## gaseous IrOCl2, name: dichlorooxoiridium
CCSD(T)//ωB97X-D3(BJ) results
remark: not checked against measurements; includes a large, rough spin-orbit shift; spin-contaminated
vertical electron affinity EA_v: 2.51 eV

## wurtzite AlN (space group P63mc), As on Al's site, charge +2, atom: N with 1 As at 1.82 Å and 3 Al at 1.97 to 1.99 Å, 1.8 Å from the defect
r²SCAN results
net Bader charge on N in the ground state: -1.97 e
N Bader charge variation ΔQ with respect to the perfect lattice: 0.43 e